| crystal | space group | case | functional | remark | result |
|---|---|---|---|---|---|
| Cu2ZnSnS4 | I-42m | +1.6% biaxial strain in the (001) plane, other dimensions held | CHGNet 0.3.0 (machine-learned potential) | - | E$_{strain}$ 3.932 meV/atom; mean in-plane normal stress in the tension-positive convention 1.876 GPa |
| Ga2PBi | R3m | -2% uniaxial strain along [0001] | SevenNet-l3i5 (machine-learned potential) | - | E$_{strain}$ 2.103 meV/atom; longitudinal stress in uniaxial tension (+) or compression (−) -1.284 GPa |
| TiMn2 | P63/mmc | +2.4% biaxial strain in the (0001) plane | MACE-MPA-0 (machine-learned potential) | - | E$_{strain}$ 11.98 meV/atom; mean in-plane normal stress in the tension-positive convention 6.094 GPa |
| In5P4As | I-4m2 | +1.5% biaxial strain in the (001) plane, other dimensions held | GFN1-xTB (tight binding) | - | E$_{strain}$ 4.927 meV/atom; mean in-plane normal stress in the tension-positive convention 1.929 GPa |
| monoclinic SnSiO$_4$ | Pc | +2% [010] uniaxial strain | PBEsol | - | E$_{strain}$ 0.269 meV/atom; longitudinal stress in uniaxial tension (+) or compression (−) 0.482 GPa |
| tetragonal SnCSi$_6$ | P$\bar{4}$2m | (001) biaxial strain, ε = -1% | PBEsol | - | E$_{strain}$ 1.917 meV/atom; mean in-plane normal stress in the tension-positive convention -1.625 GPa |
| rhombohedral TiSnPb$_2$O$_6$ | R3m | (0001) biaxial strain, ε = +1% | PET-OMAD-S (machine-learned potential) | - | E$_{strain}$ 2.356 meV/atom; mean in-plane normal stress in the tension-positive convention 2.840 GPa |
| monoclinic Ti$_3$NbO$_8$ | P2/m | biaxially strained by +2% in the (010) plane, cell otherwise fixed | MACE-MPA-0 (machine-learned potential) | - | E$_{strain}$ 9.291 meV/atom; mean in-plane normal stress in the tension-positive convention 5.957 GPa |
| orthorhombic TiZrHfN$_3$ | Imm2 | +0.75% [100] uniaxial strain | SevenNet-l3i5 (machine-learned potential) | - | E$_{strain}$ 0.581 meV/atom; longitudinal stress in uniaxial tension (+) or compression (−) 2.217 GPa |
| WNbS$_2$Se$_2$ | - | freestanding sheet, in-plane ε$_{xx}$ = ε$_{yy}$ = +4.5% | CHGNet 0.3.0 (machine-learned potential) | - | E$_{strain}$ 38.18 meV/atom; average in-plane stress (tensile positive) 4.062 N/m |
| rhombohedral GaAlSc$_2$O$_6$ | R3 | (0001) biaxial strain, ε = +2.4% | PBEsol | - | E$_{strain}$ 14.79 meV/atom; mean in-plane normal stress in the tension-positive convention 9.840 GPa |
| orthorhombic NiCo$_2$Ir | Pmmm | shear strain of +1.2% between the [010] and [001] directions | MACE-MPA-0 (machine-learned potential) | not the ground state | E$_{strain}$ 0.849 meV/atom; shear stress τ 1.885 GPa |